First-principles data

At the r2SCAN+rVV10//rev-vdW-DF2 level, Ni(iPr-amd)2 adsorbed on Ni/Si-terminated NiSi(111) precovered with 0.6 iPr-amd per nm² (1.54 nm² cell, iPr-amd: N,N'-diisopropylacetamidinate) (remark: the same calculation in rev-vdW-DF2 missed its lab check on clean surfaces; the surface itself rearranges; it binds differently on the clean surface) shows a ΔΔE_ads vs. clean surface (positive = weaker binding) of 1.23 eV.
According to HSE06 on r2SCAN+rVV10 geometries, two-layer GaS in parallel orientation (lower layer AbbA, upper layer BccB) (at -4% biaxial strain, sites lettered from the bottom, anions in capitals) (remark: not checked against measurements) has a calculated band gap of 3.2 eV.
At the rev-vdW-DF2 level, the reaction Rh(acac)(CO)2* + O* → Rh(acac)(CO)* + CO2* on Rh(211) precovered with 7.9 O per nm² (1.78 nm² cell, acac: acetylacetonate) (remark: the barrier may be too high, as the path starts above the reactants' lowest state; the layer rearranges into a higher form than its reference, and a lower one may exist; the barrier may be too low, as DFT didn't follow the whole path; DFT didn't follow the whole path) shows a breaking Rh-C bond distance at the TS of 1.95 angstrom, a d$_{TS}$(C-O), forming bond of 1.79 angstrom, a transition-state imaginary-mode wavenumber with immobile slab atoms, sign dropped of 430 cm^-1, a Bader charge on the adsorbate in the transition state (net) of -0.52 e and a zero-point energy contribution to the forward activation barrier of -0.08 eV.
At the r2SCAN+rVV10 on rescaled rev-vdW-DF2 geometries level, Ti(0001) with one top-layer Ti atom replaced by Ge (remark: the same calculation in rev-vdW-DF2 missed its lab check on pure metals; magnetic, but relaxed without spin) shows an energy to replace one titanium atom with germanium using the elemental solids as reservoirs of -2.46 eV and a seg. energy (ref. like site at depth 4.5 Å, negative favors this site) of -0.74 eV.
At the rev-vdW-DF2 level, the band of the antisymmetric Si-C stretch of CH3 bonded to Si (one mode per cell) at the reacting site after the step SiMe3* → SiMe2* + Me* (earlier: SiMe3(NMe2) dissociates at its bond to NMe2) on pristine Al(111) slab (1.1 nm² cell) (remark: the product may have lower forms) shows a mean internuclear distance r of the bonds taking part in the stretch of 1.931 angstrom.
According to r2SCAN+rVV10, AlN(0001) with every outermost Al singly capped (OH:H$_2$O = 3:1), after adsorptive uptake of 1.0 HF nm⁻² (1.00 nm² cell) (remark: a rebuilt layer, which a real surface needn't reach; the polar slab has an unscreened field; the starting surface has a lower form) has a mean Bader charge on the unmodified surface, lifted Al bonded to 1 added F of 2.52 e and a final mean Bader charge on lifted surface Al with 1 bonds to added F of 2.61 e.
According to scalar-relativistic MP2, an isolated system of one neutral lutetium atom and one neutral lead atom (lowest electronic state found, classical scattering by the repulsive part of the potential, by centre-of-mass energy) (remark: not checked against measurements) has a momentum-transfer cross section at 100 eV of 5.88 Å² and a momentum-transfer cross section at 300 eV of 3.81 Å².
At the rev-vdW-DF2 level, the band of the C-H stretch of CH3 bonded to C (the lower in wavenumber of 2 such; one mode per cell) at the reacting site before the step Et* → CH2=CH2* + H* (earlier: Et is adsorbed alone) on pristine Mo(110) slab (1.1 nm² cell) (remark: such values missed their lab check in r2SCAN+rVV10) shows a harmonic frequency of 2275 cm^-1.
According to r²SCAN, a gallium-on-aluminum substitution next to a hydrogen interstitial defect in alpha-Al$_2$O$_3$ in R$\bar{3}$c, rhombohedral (net spin 1 μB at charge -2 and 0 μB at charge -3, in a metastable form at charge -3) (remark: the pair isn't bound at some charges; one charge would lose its carrier to a band; such energies were too low in their lab check) has a Franck-Condon photoionization energy for electron release from charge -3 of 1.30 eV and a vertical transition energy for radiative hole capture, initial charge state -3 of 5.85 eV.
At the LAK on r2SCAN geometries level, an O atom (bonded to 1 In and 2 Ga; 3.97 Å from the defect) at an O vacancy holding one H (charge -1; as H on metal; the missing O was bonded to 3 Ga; nearest metals Ga at 2.0 Å, Ga at 2.2 Å, Ga at 2.2 Å, Ga at 3.4 Å and In at 3.5 Å) in a-In-Ga-O (cation ratio In:Ga = 1:5) (remark: such values missed their lab check; a learned potential made the glass; it may ionize in a larger cell; metals trap two of the electrons, and in HSE06 such forms are almost never as stable as charge +1) shows a ¹⁷O QCC (C_Q) of 4.43 MHz.
According to HSE, a chromium interstitial defect in MgZn$_7$Se$_8$ in F$\bar{4}$3m, cubic (an ordered alloy) has a nearest-neighbour distance d$_{NN}$ of Cr (neighbour: Se), charge +2 of 2.67 angstrom and a nearest-neighbour distance d$_{NN}$ of Cr (neighbour: Se), charge +1 of 2.56 angstrom.
At the harmonic transition-state theory on rev-vdW-DF2 level, the reaction Ti(CH3)Cl3* + H* → Ti(CH3)Cl2* + HCl* on Al-terminated γ-TiAl(110) precovered with 8.8 H per nm² (1.37 nm² cell) (remark: this method missed its lab check on clean surfaces' barriers; only an estimate, as no saddle converged; may be too fast, as any rise to the separated fragments isn't counted) shows a log10(k$_f$/s⁻¹) at 200 °C, per site at unit coverages of -8.9, a log10(k$_f$/s⁻¹) at 300 °C, per site at unit coverages of -4.7 and a log10(k$_f$/s⁻¹) at 400 °C, per site at unit coverages of -1.8.